an unsupported (101) nanosheet comprising 6 cationic layers of t-ZrO<sub>2</sub> (P42/nmc) (indexed on a 3.6 × 3.6 × 5.2 Å cell, bare, doped with 1 Al for Zr and 1 interstitial H per 45 Å² cell, dopants in the middle layers) was studied in r2SCAN+rVV10 (remark: not checked against measurements; the doped film is only metastable), where its average effective coordination number of Al equals 4.6, its mean aluminum bond length ⟨d⟩ equals 1.863 angstrom, its avg. Al partial charge (Bader) equals 2.50 e, its shortest d(Al–H) equals 2.08 angstrom and its average change in bond vectors far from the dopants equals 0.08 angstrom.